DFT results

KAlH4 (space group #62) / the RPA on a reaction (on r²SCAN's orbitals) / average H2 desorption energy for complete release (RPA): 0.86 eV per molecule